Calculated properties

| Compound | Symmetry | System | Functional | Remark | Result |
|---|---|---|---|---|---|
| Ga$_{3}$GdO$_{6}$ | R3, #146 | +1.2% uniaxial strain along [0001] | HSE06 | - | calculated E$_{g}$ 4.49 eV |
| Lu$_{2}$MgO$_{4}$ | Cmce, #64 | - | SevenNet-0 (machine-learned potential) | without LO-TO splitting | highest phonon wavenumber at q = 0 (without LO–TO splitting) 649 cm^-1 |